First-principles data

formula & symmetry & system & method & result \\
\hline
Ca2Ir2RuAu & C2/m & - & DFT-PBEsol & computed band gap 0.00 eV \\
Y2ZnGeN4 & Pm & S substituting for N (next to 2 Ge), 1 in 16 & DFT-PBEsol & substitution energy -1.72 eV \\